First-principles data

crystal	space group	case	method	remark	result
BaRhNiGa₂	I4̄m2, #119	-	PET-OMat-S (machine-learned potential)	-	lowest zone-center optical phonon frequency (negative if imaginary) 90.94 cm⁻¹
KLaGeF₆	P3, #143	-	PBEsol	without LO-TO splitting	highest optical phonon frequency at Γ 424 cm⁻¹
MgZnSe2	R3m	-3.6% biaxial strain in the (0001) plane	r2SCAN	-	computed Eg^dir 2.317 eV
Ba₃Hf₃Sb₂P₄	P1̄, #2	-	WC	-	cell volume per atom 26 A^3/atom
Ru₂NiAl₃	P3̄m1, #164	(0001)-plane biaxial strain: +3%	PBEsol	without LO-TO splitting	highest optical phonon frequency at Γ 375 cm⁻¹
CsAcSSe	R3m, #160	-	PBEsol	-	static k value 12
Fe₂Co	P3̄m1, #164	(0001)-plane biaxial strain: -3%	PET-OMat-S (machine-learned potential)	-	energy difference ΔE with respect to the unstrained lattice 24.95 meV/atom; average in-plane stress (σxx + σyy)/2 (tensile > 0) -11.91 GPa
MgGeN₂	R3m, #160	(101̄0)-plane biaxial strain: +3%	PBEsol	-	energy difference ΔE with respect to the unstrained lattice 17.21 meV/atom; average in-plane stress (σxx + σyy)/2 (tensile > 0) 7.350 GPa
Li2AlO2F	P-3m1	-	LDA	-	formation energy from the elements -3.1 eV atom⁻¹
CaCuPtSi₂	I4̄m2, #119	+2.4% biaxial strain in (001), no Poisson relaxation	HSE06	-	mean density of states in a window of roughly ±0.2 eV centred on EF 0.347 states/eV per atom; energy difference ΔE with respect to the unstrained lattice 13.94 meV/atom; average in-plane stress (σxx + σyy)/2 (tensile > 0) 5.224 GPa
RbNa₂BN₂	I4/mmm, #139	-	LDA	-	lowest zone-center optical phonon frequency (negative if imaginary) 86.35 cm⁻¹
Mo2CuRh	I4/mmm	-	PBEsol	-	lowest zone-center optical phonon frequency (negative if imaginary) 132.4 cm⁻¹
TiPtAg	I4mm, #107	-	OFR2	-	mean density of states in a window of roughly ±0.2 eV centred on EF 0.484 states/eV per atom; average Fermi velocity 3.693 10⁵ m/s
RuNiZn2	P4/mmm	-	MS-PBEl	-	cell volume per atom 12 A^3/atom
TiSe2	Pnma	-	SevenNet-l3i5 (machine-learned potential)	doubtful: it relaxed to a cell whose proportions differ from the given one's by over 8%	lowest zone-center optical phonon frequency (negative if imaginary) 28.37 cm⁻¹
Sr₂H₄SeS₃	Cm, #8	-1% axial strain in the [001] direction	HSE06+D3(BJ)	-	cell volume per atom 21 A^3/atom